First-principles data

Within r2SCAN, BaSr4O5 [R-3m, #166] is found to have an electronic permittivity by r2SCAN of 3.62.